With PBE, we obtain for D022 Al3Nb a N(E) within ~0.2 eV of EF of 0.131 states/eV per atom.
With r2SCAN, we obtain for β-N4Sn3 [P6_3/m] a me* of 0.11 m0.
Calculations on AgLaNi [P-6m2] with PBE yield a N(E) within ~0.2 eV of EF of 0.698 states/eV per atom and a ⟨vF⟩ of 3.513 10⁵ m/s.
With SevenNet-0 (machine-learned potential), we obtain for ordered InAl0.5Ga0.5S3 [P-6m2] a c44 of 30.45 GPa, a Poisson's ratio (Hill) of 0.375, a vL (polycrystal) of 4.948 km s⁻¹, an isotropic aggregate VS of 2.216 km s⁻¹ and a θD from the mean sound velocity of 267.3 K.
Calculations on 3C-SiC [F-43m] (+3% biaxial strain in the (001) plane) with Tersoff (force field) yield an E_strained − E_unstrained of 23.29 meV/atom and an average in-plane stress (tensile positive) of 11.63 GPa.
With PBE, we obtain for an ultrathin sheet of CdNiTe4Ti (remark: doubtful) a vacuum work function of 4.61 eV.
Calculations on In2P3Tl [I-4m2] with PBE yield a volume of 27.1 A^3/atom.
With SCAN, we obtain for Li2PdSb [F-43m] a N(E) within ~0.2 eV of EF of 0.293 states/eV per atom and a ⟨vF⟩ of 8.534 10⁵ m/s.